DFT results

Cs2SrCd2Te4 (cesium strontium cadmium telluride) (space group C2/m) was studied in r2SCAN+rVV10, where its mean on site force constant (Cs) equals 24 N/m, its mean on site force constant (Sr) equals 64 N/m, its mean on site force constant (Cd) equals 68 N/m and its mean on site force constant (Te) equals 70 N/m.
Within r2SCAN+rVV10, RbSb2 (rubidium antimonide) (space group C2/m) is found to have a mean on site force constant (Rb) of 22 N/m and a mean on site force constant (Sb) of 99 N/m.
Within r2SCAN+rVV10, elpasolite HoNaCs2Cl6 is found to have a mean on site force constant (Cs) of 19 N/m, a mean on site force constant (Na) of 46 N/m, a mean on site force constant (Ho) of 185 N/m and a mean on site force constant (Cl) of 57 N/m.
Within r2SCAN+U, Mn6SbO12 (space group R-3) is found to have a mean on site force constant (Mn) of 272 N/m, a mean on site force constant (Sb) of 512 N/m and a mean on site force constant (O) of 193 N/m.
Within r2SCAN+rVV10, Ge2Sb2Se5 (space group P-3m1) is found to have a mean on site force constant (Ge) of 81 N/m, a mean on site force constant (Sb) of 79 N/m and a mean on site force constant (Se) of 74 N/m.
Ba3Co2RuO9 (barium cobalt ruthenium oxide) (space group Cm) was studied in r2SCAN+U, where its mean on site force constant (Ba) equals 91 N/m, its mean on site force constant (Co) equals 457 N/m, its mean on site force constant (Ru) equals 558 N/m and its mean on site force constant (O) equals 180 N/m.
Within r²SCAN, zinc hydroxide (space group P212121) is found to have a mean on site force constant (Zn) of 195 N/m, a mean on site force constant (O) of 372 N/m and a mean on site force constant (H) of 245 N/m.
Within r²SCAN, CaYAgSe3 (calcium yttrium silver selenide) (space group P21/m) is found to have a mean on site force constant (Ag) of 72 N/m, a mean on site force constant (Ca) of 47 N/m, a mean on site force constant (Y) of 116 N/m and a mean on site force constant (Se) of 89 N/m.
HfNi2GeO6 (space group R3) was studied in r2SCAN+U, where its mean on site force constant (Ni) equals 205 N/m, its mean on site force constant (Hf) equals 363 N/m, its mean on site force constant (Ge) equals 386 N/m and its mean on site force constant (O) equals 230 N/m.
Within r²SCAN, cubic dititanium carbide is found to have a mean on site force constant (Ti) of 231 N/m and a mean on site force constant (C) of 266 N/m.
Rb2Si4O9 (space group P63/m) was studied in r²SCAN, where its mean on site force constant (Rb) equals 51 N/m, its mean on site force constant (Si) equals 682 N/m and its mean on site force constant (O) equals 360 N/m.
Within r²SCAN, AlCuGeSe4 (space group I-4) is found to have a mean on site force constant (Cu) of 60 N/m, a mean on site force constant (Al) of 167 N/m, a mean on site force constant (Ge) of 201 N/m and a mean on site force constant (Se) of 133 N/m.
Within r²SCAN, Zn2MnS3 (zinc manganese sulfide) (space group Cc) is found to have a mean on site force constant (Zn) of 107 N/m, a mean on site force constant (Mn) of 118 N/m and a mean on site force constant (S) of 147 N/m.
Zr2CuGe4 (zirconium copper germanide) (space group Cmcm) was studied in r²SCAN, where its mean on site force constant (Zr) equals 174 N/m, its mean on site force constant (Cu) equals 104 N/m and its mean on site force constant (Ge) equals 130 N/m.
Within r²SCAN, MgZrNi2Sb2 (magnesium zirconium nickel antimonide) (space group I-42d) is found to have a mean on site force constant (Mg) of 79 N/m, a mean on site force constant (Zr) of 195 N/m, a mean on site force constant (Ni) of 130 N/m and a mean on site force constant (Sb) of 166 N/m.
Ba7ZrB6O18 (space group R-3) was studied in r²SCAN, where its mean on site force constant (Ba) equals 101 N/m, its mean on site force constant (Zr) equals 375 N/m, its mean on site force constant (B) equals 595 N/m and its mean on site force constant (O) equals 281 N/m.